Computed values

Formula  System  Functional  Remark  E_seg^surf for solute left on SiC after separation (reference: substitutional site in bulk TiSi2, negative if bound) [eV]
Co substituting for Si at the coincidence interface of C54 TiSi2(001) with Si-terminated 3C-SiC(111)  one solute atom per 0.59 nm², matched at 3:7 surface cells, rotated by 10.7°, SiC strained by 1.6% and 1%, with a the shortest axis and c the longest  r2SCAN  not checked against measurements; an idealized interface, with no sites tried inside the SiC; includes a transfer of charge that parted faces wouldn't have  -0.39